Compound & Functional & Reaction energy ΔE for the diffusion step [eV] & Migration energy barrier [eV] \\
\hline
boron migrating across the O–Si(IV)–O unit around site 63 (127° and 147° Si–O–Si bridges) in SiO₂ glass with a single oxygen vacancy & HSE06 (CP2K, on relaxed structures) & -1.92 & 0.594 \\
As hopping along Si⁰-Si²⁺-O at a Si(110)/SiO2 interface, model A (entry 40: Si-Si 2.33 Å, Si-O-Si 145°) with charge -1 & PET-MAD (a learned potential) & 1.21 & 2.24 \\
S migration from O via Si⁴⁺ to S substituting for O in amorphous SiO₂ (model E, site 31, Si–O–Si angles 120° and 120°) & PET-MAD (a learned potential, repeats: 2x2x1) & -0.921 & 1.31 \\
Si migration along the Si¹⁺–O–Si⁴⁺ path at the Si(110)/SiO₂ interface under -0.1% strain (model A, across 8, ∠Si–O–Si = 135°) & HSE06 (VASP, on a learned potential's structure) & 1.38 & 1.97 \\
Al diffusing via the O-Si⁴⁺-O path in amorphous SiO₂ at a strain of -4.0% (model A, site 79, Si-O-Si bond angles of 137° and 138°) & hybrid DFT (HSE06) & 0.115 & 1.61 \\
tin jump along Si(IV)-O-Si(IV) linkage 29 (bond angle 133°) in model G of amorphous SiO₂ strained by +8.0% & PET-MAD (a learned potential) & 0.232 & 0.609 \\
Ge diffusion in a-SiO₂ model G along Si⁴⁺–O–Si⁴⁺ linkage 16 (∠Si–O–Si = 127°) & PET-MAD (a learned potential) & 0.637 & 0.752 \\
Sb migration along the Si⁰–Si²⁺–O path at a thick Si(001)/SiO₂ interface (model C, entry 30, Si–Si bond length 2.33 Å, Si–O–Si bond angle 141°) & r2SCAN (CP2K, on a learned potential's structure) & -0.620 & 1.54 \\
atom of oxygen migrating along Si(0)–Si(II)–O at the model B (001) Si–SiO₂ interface (entry 35, 2.42 Å Si–Si bond, 145° Si–O–Si angle) & PET-MAD (a learned potential) & 5.94 & 5.94 \\
beryllium jump along Si(IV)-O-Si(IV) in amorphous SiO₂ model B (across bridge 27, Si-O-Si bond angle of 137°) & PET-MAD (a learned potential) & -0.177 & 0.724 \\
Ga jump along O-Sc-O, with Sc replacing Si⁴⁺, at the thick Si(001)/SiO₂ interface, model C (around site 2, ∠Si-O-Si = 129° and 114°) & HSE06 (VASP, on a learned potential's structure) & 0.238 & 0.463 \\
N hopping along Ge(for Si⁰)-Si³⁺-CH2(for O) at a Si(110)/SiO2 interface, model A (entry 19: Si-Si 2.37 Å, Si-O-Si 139°) & PET-MAD (a learned potential) & -0.349 & 3.84 \\
Tl diffusion via the O–Si⁴⁺–O path at the SiO₂/Si(001) interface (model A, around site 28, ∠Si–O–Si = 148° and 148°) & PET-MAD (a learned potential) & -0.0277 & 2.64 \\
C diffusion hop along (NH)_O–Si⁴⁺–(NH)_O in Si(001)/SiO₂ interface model A at a strain of -5.0% (around site 4, ∠Si–O–Si = 126° and 162°) & PET-MAD (a learned potential) & 0.867 & 3.67 \\
lithium diffusion via Si⁰-Si³⁺-O in Si(110)/SiO₂ interface model H (entry 52, d(Si-Si) = 2.31 Å, ∠Si-O-Si = 146°) & PET-MAD (a learned potential) & -0.455 & 0.0728 \\
Ga diffusion via the O-Al-O path around site 3 in SiO₂/Si(110) interface model C (Al on a Si⁴⁺ site, Si-O-Si bond angles of 123° and 161°) & PET-MAD (a learned potential) & -0.216 & 0.0139 \\